Simulation summary

| Formula | Symmetry | System | Theory | Result |
|---|---|---|---|---|
| monoclinic InO₄Ta | - | (001) surface plane, 7.8 Å film | GGA-PBEsol | electron affinity 4.0 eV |
| AlHf₂Ni₉ | P4/mmm | neutral vacant Ni site (Va(Ni)) (site 4 of 4), 48-atom cell | GGA-PBEsol | density of states within about 0.4 eV of the Fermi level 0.727 states/eV per atom |